First-principles data

Calculations on Al<sub>4</sub>TiO<sub>8</sub> [C2/m] with r²SCAN yield a C<sub>11</sub> of 241 GPa, a C<sub>12</sub> of 135 GPa, a C<sub>13</sub> of 120 GPa, a C<sub>22</sub> of 436 GPa, a C<sub>23</sub> of 91.5 GPa and a C<sub>33</sub> of 372 GPa.
Calculations on CoPt<sub>2</sub>Ge<sub>4</sub> [C2/m] with r²SCAN yield a C<sub>11</sub> of 304 GPa, a C<sub>12</sub> of 78.2 GPa, a C<sub>13</sub> of 88.6 GPa, a C<sub>22</sub> of 159 GPa, a C<sub>23</sub> of 112 GPa and a C<sub>33</sub> of 249 GPa.
With r2SCAN+U, we obtain for GaCrSbO<sub>6</sub> [P4<sub>2</sub>nm] a C<sub>11</sub> of 299 GPa, a C<sub>12</sub> of 190 GPa, a C<sub>13</sub> of 163 GPa, a C<sub>33</sub> of 462 GPa, a C<sub>44</sub> of 73.6 GPa and a C<sub>66</sub> of 220 GPa.
With r²SCAN, we obtain for La<sub>2</sub>Zn<sub>6</sub>Si<sub>3</sub> [P-62m] a C<sub>11</sub> of 177 GPa, a C<sub>12</sub> of 43.3 GPa, a C<sub>13</sub> of 45.8 GPa, a C<sub>33</sub> of 157 GPa and a C<sub>44</sub> of 60.1 GPa.
Calculations on kagome metal KV<sub>3</sub>Sb<sub>5</sub> with r2SCAN+rVV10 yield a C<sub>11</sub> of 117 GPa, a C<sub>12</sub> of 54.2 GPa, a C<sub>13</sub> of 11.1 GPa, a C<sub>33</sub> of 34.1 GPa and a C<sub>44</sub> of 3.8 GPa.
Calculations on Ca2TiWO6 [P21/c] with r2SCAN+U yield a C<sub>46</sub> of -2.8 GPa.
Calculations on C₁₃H₁₂AgN₃O₃ [P1̄] with r2SCAN+rVV10 yield a C<sub>24</sub> of 10.5 GPa, a C<sub>25</sub> of -3.8 GPa, a C<sub>26</sub> of -2.6 GPa, a C<sub>34</sub> of 19.0 GPa, a C<sub>35</sub> of -10.0 GPa and a C<sub>36</sub> of -5.3 GPa.
Calculations on YSc<sub>2</sub>ZrN<sub>4</sub> [R3m] with r²SCAN yield a C<sub>11</sub> of 421 GPa, a C<sub>12</sub> of 106 GPa, a C<sub>13</sub> of 106 GPa, a C<sub>33</sub> of 426 GPa, a C<sub>44</sub> of 158 GPa and a C<sub>14</sub> of 1.8 GPa.
With r2SCAN+rVV10, we obtain for C₄H₅AgN₂ [P2₁/c, monoclinic] a C<sub>44</sub> of 29.7 GPa, a C<sub>55</sub> of 8.7 GPa, a C<sub>66</sub> of 11.6 GPa, a C<sub>15</sub> of 0.7 GPa, a C<sub>25</sub> of 4.9 GPa and a C<sub>35</sub> of 0.4 GPa.
Calculations on La<sub>6</sub>SbAs<sub>3</sub>Se<sub>2</sub> [C2/m] with r2SCAN+rVV10 yield a C<sub>44</sub> of 57.4 GPa, a C<sub>55</sub> of 57.9 GPa, a C<sub>66</sub> of 42.4 GPa, a C<sub>15</sub> of -22.6 GPa, a C<sub>25</sub> of 21.8 GPa and a C<sub>35</sub> of -0.1 GPa.
With r2SCAN+rVV10, we obtain for ZnGa<sub>2</sub>Te<sub>3</sub>Se [P1] a C<sub>11</sub> of 59.9 GPa, a C<sub>12</sub> of 27.8 GPa, a C<sub>13</sub> of 30.3 GPa, a C<sub>22</sub> of 58.4 GPa, a C<sub>23</sub> of 30.3 GPa and a C<sub>33</sub> of 60.6 GPa.
With r²SCAN, we obtain for BaRhPd<sub>2</sub>In<sub>4</sub> [R-3m] a C<sub>11</sub> of 139 GPa, a C<sub>12</sub> of 59.4 GPa, a C<sub>13</sub> of 37.5 GPa, a C<sub>33</sub> of 79.5 GPa, a C<sub>44</sub> of 31.6 GPa and a C<sub>14</sub> of -19.7 GPa.